Computed values

Formula  Space group  Method  Atomic volume [Å^3/atom]
LiZr2N3  R3m  r²SCAN  12.4